SnPb2Ge8Si3 (space group Cm) by PBE -> mean distance from Sn to its 4 nearest neighbours 2.809 Å, mean distance from Pb to its 4 nearest neighbours 2.760 Å
Ge4SnSiN8 (space group P1) by PBE -> mean distance from Sn to its 4 nearest neighbours 2.020 Å
SnPbZrTiO6 (space group Pmm2) by PBE -> mean distance from Sn to its 4 nearest neighbours 2.393 Å
Sn2PbGeSi8 (space group Cm) by PBEsol -> mean distance from Sn to its 4 nearest neighbours 2.563 Å, mean distance from Pb to its 4 nearest neighbours 2.618 Å
Sn2SiGe3 (space group Cmc2_1) by PBE -> mean distance from Sn to its 4 nearest neighbours 2.684 Å
ordered Sn0.1Ge0.1Si0.8C (space group Pm) by PBEsol -> mean distance from Sn to its 4 nearest neighbours 2.075 Å, mean distance from Ge to its 4 nearest neighbours 1.953 Å
Ge3SnSi2N8 (space group P1) by PBE -> mean distance from Sn to its 4 nearest neighbours 2.002 Å
ZrSnHf4O12 (space group I222) by PBEsol -> mean distance from Sn to its 4 nearest neighbours 1.930 Å
Zn4SnGeSi2N8 (space group P1) by PBE -> mean distance from Sn to its 4 nearest neighbours 2.048 Å
ordered Sn0.5Si0.5O2 (space group P2_1) by PBEsol -> mean distance from Sn to its 4 nearest neighbours 2.010 Å
GeHf3Sn2N8 (space group Pm) by PBE -> mean distance from Sn to its 4 nearest neighbours 2.067 Å, mean distance from Hf to its 4 nearest neighbours 2.070 Å
ordered SnGe0.5Si1.5N4 (space group Pm) by PBE -> mean distance from Sn to its 4 nearest neighbours 2.016 Å
ordered MgSn0.5Si0.5N2 (space group P2_1) by r2SCAN -> mean distance from Sn to its 4 nearest neighbours 2.055 Å
ZrSnGeSi3N8 (space group Pm) by PBE -> mean distance from Sn to its 4 nearest neighbours 2.023 Å, mean distance from Zr to its 4 nearest neighbours 2.026 Å
ordered Sn0.75Ge0.25F2 (space group C2) by PBE -> mean distance from Sn to its 4 nearest neighbours 2.251 Å, mean distance from Ge to its 4 nearest neighbours 2.077 Å
ordered SnSi0.5Ge1.5N4 (space group Pm) by PBEsol -> mean distance from Sn to its 4 nearest neighbours 2.009 Å, mean distance from Si to its 4 nearest neighbours 1.794 Å